First-principles data

## Hf3RhCoCuAl3 (space group P-6)
r²SCAN results
lattice constant a: 7.069 Å
lattice constant c: 3.314 Å
density: 9.746 g/cm³
mean distance to the nearest neighbour: 2.567 Å
mean distance from Rh to its 9 nearest neighbours: 2.736 Å